Calculations on the (100) face of AuPtW (P4/nmm) (4.2 Å film) with r2SCAN+SOC yield a surface energy of 2.27 J m⁻².
Calculations on MgBa2H6 (Fm-3m) with HSE06 yield a cell volume per atom of 14.6 Å³ per atom.